With DFT-r2SCAN, we obtain for a (110)-oriented Ti₄AgZn surface (space group #123) (6.2 Å film) a computed bandgap energy of 0.00 eV.
Calculations on PtNiZn3 (space group C2/c) with DFT-PBEsol (remark: without LO-TO splitting) yield a highest-frequency Γ mode without LO–TO splitting of 239 cm⁻¹.
Calculations on a (101) film of Pt4Au (about 10 Å thick ({531} on the underlying cubic axes), with Cu for the outermost Pt) with DFT-PBEsol yield an avg. NN distance r_NN of 2.597 Å, a thickness t measured between outermost atomic centres of 8.563 Å and a minimum distance d_min from a substitution site to any atom in the rest of the slab of 2.511 Å.
With DFT-r2SCAN, we obtain for Fe substituting for Zn in ilmenite-type ZnGeO3 (space group R-3) (1 in 8) an a of 4.970 Å, a c of 13.88 Å, an average of the 3 shortest interatomic distances from the doping site of 2.032 Å and a volume change per atom of 0.385 %.
Calculations on the neutral point defect Vac_Ge (site 2 of 2) in HfTiGe₂O₈ (space group #3) (24-atom cell) with SCAN+rVV10 yield a computed widest band gap in the vicinity of the Fermi level of 1.691 eV and a computed E_gap (HOMO-LUMO) of 0.485 eV.
With SevenNet-0+D3(BJ) (machine-learned potential), we obtain for the point defect Cu_Zn (site 1 of 2) in CdZn₄O₅ (space group #119) (1 in 20) an energy of substitution of 2.47 eV.
Calculations on CsLiTeCl6 (space group P312) with DFT-PBEsol (remark: without LO-TO splitting) yield a highest-frequency Γ mode without LO–TO splitting of 304 cm⁻¹.
With DFT-PBEsol, we obtain for Lu₂PdCu (space group #26) a formation energy from the elements of -0.59 eV/atom.
With GAM, we obtain for Hg₃ZnTe₄ (space group #121) (remark: doubtful: it includes the strain energy of another functional's geometry) a formation energy from the elements of -0.07 eV/atom.
With DFT-PBEsol, we obtain for Y₅PtS₄ (space group #139) a formation energy from the elements of -1.92 eV/atom.
Calculations on the (110) surface of Cs2InCrI6 (space group Fm-3m) (8.3 Å film) with HISS (remark: not the ground state) yield a maximum local spin moment of 3.394 Bohr magnetons.
With DFT-PBEsol, we obtain for Ca substituting for In (site 2 of 2) in InSb-IV (space group Cmcm) (16.7% Ca) an electronic density of states near the Fermi level (within about 0.4 eV) of 0.380 states/eV per atom.